Crystal, Space group, System, Method, Result
Ga2PdSc3, "P4/mmm, No. 123", -, optB88-vdW, density of states within about 0.2 eV of the Fermi energy 0.483 states/eV per atom
SnNi, "P63/mmc, No. 194", +1.5% uniaxial strain along [0001], DFT-r2SCAN, "density of states within about 0.2 eV of the Fermi energy 0.507 states/eV per atom; ⟨v_F⟩ 7.188 10⁵ m/s; strain energy 1.545 meV per atom; σ (uniaxial, tension positive) 1.987 GPa"
B2 W0.5Mo0.5, -, -, DFT-r2SCAN, density of states within about 0.2 eV of the Fermi energy 0.468 states/eV per atom; ⟨v_F⟩ 6.597 10⁵ m/s; polarization-averaged intraband plasma energy 7.371 eV; direction-averaged ρλ 7.488 10⁻¹⁶ Ω m²; energy relative to the Cmmm phase -8.08 meV per atom
VO, "P4/nmm, No. 129", +2.25% shear strain between [100] and [001], DFT-PBEsol, density of states within about 0.2 eV of the Fermi energy 0.713 states/eV per atom; ⟨v_F⟩ 3.517 10⁵ m/s; strain energy 0.267 meV per atom; shearing stress (τ) 0.635 GPa
ZnCoMn2, "P4mm, No. 99", at 2.5 GPa, LAK, density of states within about 0.2 eV of the Fermi energy 0.674 states/eV per atom; ⟨v_F⟩ 2.904 10⁵ m/s; spin polarization P close to the Fermi level -50.19 %; largest on-site spin moment 3.865 μB
IrAg2CuAl4, P3m1, "+1.6% uniaxial strain along [11-20], other dimensions held", rev-vdW-DF2, density of states within about 0.2 eV of the Fermi energy 0.239 states/eV per atom
NiCoZrSi2, "I-4m2, No. 119", -2% uniaxial strain along [001], DFT-HSE06, "density of states within about 0.2 eV of the Fermi energy 0.242 states/eV per atom; spin polarization P close to the Fermi level 16.71 %; largest on-site spin moment 1.502 μB; strain energy 3.743 meV per atom; σ (uniaxial, tension positive) -4.391 GPa"
Ag2LiMg4, "R-3m, No. 166", -, r2SCAN+SOC, density of states within about 0.2 eV of the Fermi energy 0.353 states/eV per atom
BiGaCdTe, "R3m, No. 160", -, DFT-HSE06, density of states within about 0.2 eV of the Fermi energy 0.020 states/eV per atom
Hf3ZrC4, I4/mmm, -, DFT (LDA), density of states within about 0.2 eV of the Fermi energy 0.141 states/eV per atom
FeSb2, I4/mcm, -, PBEsol+SOC, density of states within about 0.2 eV of the Fermi energy 0.835 states/eV per atom; largest on-site spin moment 2.376 μB; largest magnitude of the atomic orbital moment μ_L 0.107 μB
Mo2NbHfN4, "P2/m, No. 10", on the lattice of HfZrMo2N4, AM05, density of states within about 0.2 eV of the Fermi energy 0.428 states/eV per atom
FeB-type TiSi, -, +1% biaxial strain in the (001) plane, LAK, density of states within about 0.2 eV of the Fermi energy 0.270 states/eV per atom
Nb2SiSb3, "P-4m2, No. 115", -, DFT-r2SCAN, density of states within about 0.2 eV of the Fermi energy 0.304 states/eV per atom; polarization-averaged intraband plasma energy 2.856 eV; ab-plane unscreened plasma frequency 3.135 eV; Drude plasma energy ħω_p along the c axis 2.192 eV; direction-averaged ρλ 29.68 10⁻¹⁶ Ω m²; basal-plane ρλ 25.29 10⁻¹⁶ Ω m²
Cu2AgAu, "I4/mmm, No. 139", -, DFT (LDA), density of states within about 0.2 eV of the Fermi energy 0.294 states/eV per atom; ⟨v_F⟩ 10.99 10⁵ m/s
LaO2, "I4/mmm, No. 139", on the lattice of LaN2, DFT-PBEsol, density of states within about 0.2 eV of the Fermi energy 0.266 states/eV per atom; ⟨v_F⟩ 7.554 10⁵ m/s; polarization-averaged intraband plasma energy 5.440 eV; ab-plane unscreened plasma frequency 0.782 eV; Drude plasma energy ħω_p along the c axis 9.357 eV; direction-averaged ρλ 13.15 10⁻¹⁶ Ω m²